First-principles data

r²SCAN run on TiAgIn (space group Cmcm) finished: titanium 3d occupation number per atom = 2.9, titanium 3d band centre (filled states only, Fermi level at zero) = -1.53 eV, silver 4d occupation number per atom = 9.8, silver 4d band centre (filled states only, Fermi level at zero) = -5.04 eV, indium 5s occupation number per atom = 1.2, indium 5s band centre (filled states only, Fermi level at zero) = -6.29 eV
r²SCAN run on InGa3Al (space group C2/m) finished: ΔE_f = 0.1 eV per atom
r²SCAN run on Mg3Fe2Ga (space group Fd-3m) finished: magnesium electric field gradient (V_zz) = -1.02 ×10²¹ V/m², asymmetry parameter η of the Mg EFG tensor = 0.50, Mg quadrupolar coupling constant C_Q (absolute value) = 4.92 MHz, position of the highest-frequency peak in the magnesium NQR spectrum = 1.41 MHz, iron electric field gradient (V_zz) = -2.97 ×10²¹ V/m², asymmetry parameter η of the Fe EFG tensor = 0.41
r²SCAN run on LaIr2Zn2B (space group P4/mmm) finished: Zn quadrupolar coupling constant C_Q (absolute value) = 14.8 MHz, position of the highest-frequency peak in the zinc NQR spectrum = 4.43 MHz, boron electric field gradient (V_zz) = 1.91 ×10²¹ V/m², asymmetry parameter η of the B EFG tensor = 0.00, B quadrupolar coupling constant C_Q (absolute value) = 1.88 MHz, position of the highest-frequency peak in the boron NQR spectrum = 0.938 MHz